Calculated properties

AgCuNiSn in Pmm2, +3% uniaxial strain along [001]
functional: DFT-PBE
longest Cu bond length in the first coordination shell: 3.129 Å
average strain perpendicular to the loading direction: -0.959 %

LiCaCu₄ in Cmmm, biaxial ε∥ = +1%, (100) plane
functional: DFT-PBE
longest Cu bond length in the first coordination shell: 3.052 Å
strain component in the direction normal to (100): -0.735 %

Cu₄In₃AlO₈ in C2/m, biaxial ε∥ = -1.5%, (001) plane
functional: DFT-PBEsol
longest Cu bond length in the first coordination shell: 1.844 Å
strain component in the direction normal to (001): 1.520 %

La-123 (Ba₂LaCu₃O₇), biaxial ε∥ = +3%, (001) plane
functional: DFT-PBE
longest Cu bond length in the first coordination shell: 2.137 Å
strain component in the direction normal to (001): -2.369 %

Ag₄CuInSn₂ in Pm, biaxial ε∥ = -3%, (010) plane
functional: DFT-r2SCAN
longest Cu bond length in the first coordination shell: 3.351 Å
strain component in the direction normal to (010): 3.902 %

Ni₃Cu₃Sn₂ in Amm2
functional: DFT-PBEsol
longest Cu bond length in the first coordination shell: 2.882 Å

CoAu₂Cu₃ in P2/m, biaxial ε∥ = -0.5%, (001) plane
functional: DFT-PBE
longest Cu bond length in the first coordination shell: 2.761 Å
strain component in the direction normal to (001): 0.373 %

Cu₇Zn in P2/m, biaxial ε∥ = +1.6%, (001) plane
functional: DFT-PBE
longest Cu bond length in the first coordination shell: 2.644 Å
strain component in the direction normal to (001): -1.093 %

RuCuAl₂ in Amm2
functional: DFT-PBEsol
longest Cu bond length in the first coordination shell: 3.027 Å

BaCuF₄ in Cmc2₁, -1% [001] uniaxial strain
functional: DFT-PBEsol
longest Cu bond length in the first coordination shell: 2.175 Å
average strain perpendicular to the loading direction: 0.326 %

Ag₂CuSn in Pmn2₁, biaxial ε∥ = -3.6%, (001) plane
functional: DFT-PBEsol
longest Cu bond length in the first coordination shell: 3.096 Å
strain component in the direction normal to (001): 6.078 %

Ag₃Cu₂NiSn₂ in Amm2, biaxial ε∥ = -2.25%, (010) plane
functional: DFT-PBEsol
longest Cu bond length in the first coordination shell: 3.217 Å
strain component in the direction normal to (010): 3.387 %

CoAgCu in Imm2
functional: DFT-PBEsol
longest Cu bond length in the first coordination shell: 2.923 Å

AuCu₂ in I4/mmm
functional: DFT-PBEsol
remark: doubtful
longest Cu bond length in the first coordination shell: 3.058 Å

Ni₂CuSn in Ama2, biaxial ε∥ = +2.4%, (001) plane
functional: DFT-PBEsol
longest Cu bond length in the first coordination shell: 2.843 Å
strain component in the direction normal to (001): -2.048 %

RhCu in Pmma, +1.2% [010] uniaxial strain
functional: DFT-PBE
longest Cu bond length in the first coordination shell: 2.718 Å

CoCu3 in Cmmm, +3% uniaxial strain along [100]
functional: DFT-PBEsol
longest Cu bond length in the first coordination shell: 2.602 Å
average strain perpendicular to the loading direction: -0.957 %

AgCuS in Pnma
functional: DFT-PBE
longest Cu bond length in the first coordination shell: 2.335 Å

Cu₂MnSn in Ama2, +0.5% [100] uniaxial strain
functional: DFT-PBEsol
remark: not the ground state
longest Cu bond length in the first coordination shell: 2.925 Å
average strain perpendicular to the loading direction: -0.146 %

CuZn₃Sn₂ in Pmm2, biaxial ε∥ = +0.5%, (100) plane
functional: DFT-PBEsol
longest Cu bond length in the first coordination shell: 2.894 Å
strain component in the direction normal to (100): -0.288 %

CuCrO₂ in C2/m, biaxial ε∥ = +1%, (001) plane
functional: DFT-PBEsol
longest Cu bond length in the first coordination shell: 1.837 Å
strain component in the direction normal to (001): -0.618 %

Na₃CuO₂ in Ibam, biaxial ε∥ = -1.6%, (001) plane
functional: DFT-PBEsol
longest Cu bond length in the first coordination shell: 1.860 Å
strain component in the direction normal to (001): 1.082 %

CuO₂ in Cmcm, at 5 GPa
functional: r2SCAN+D3(BJ)
longest Cu bond length in the first coordination shell: 2.022 Å
relative volume variation: -3.099 %

RuCuAl₄ in Cmmm
functional: DFT (LDA)
longest Cu bond length in the first coordination shell: 3.134 Å